First-principles data

- amorphous indium gallium zinc oxide with an atomic ratio of In:Ga:Zn = 1:3:6, O atom (of those within 4 Å) whose 1s level changes most at an O vacancy (charge +2): LAK with a full core hole on r2SCAN geometries (remark: such values missed their lab check; a learned potential made the glass; some sites aren't minima in HSE06; most sites include a lasting rearrangement of the glass) centroid of the O K-edge absorption (over 528 to 548 eV, with 1 eV broadening, calibrated to ZnO's measured peak, mean over the 3 sites where it's bonded to 1 Ga and 2 Zn) 538.70 eV, centroid of the O K-edge absorption (over 528 to 548 eV, with 1 eV broadening, calibrated to ZnO's measured peak, mean over the 6 sites where it's bonded to 1 Ga and 3 Zn) 538.48 eV, centroid of the O K-edge absorption (over 528 to 548 eV, with 1 eV broadening, calibrated to ZnO's measured peak, mean over the 4 sites where it's bonded to 1 In, 1 Ga and 1 Zn) 538.46 eV, centroid of the O K-edge absorption (over 528 to 548 eV, with 1 eV broadening, calibrated to ZnO's measured peak, mean over the 7 sites where it's bonded to 1 In, 1 Ga and 2 Zn) 538.47 eV, centroid of the O K-edge absorption (over 528 to 548 eV, with 1 eV broadening, calibrated to ZnO's measured peak, mean over the 3 sites where it's bonded to 1 In and 3 Zn) 538.54 eV, centroid of the O K-edge absorption (over 528 to 548 eV, with 1 eV broadening, calibrated to ZnO's measured peak, mean over the 3 sites where it's bonded to 4 Zn) 538.46 eV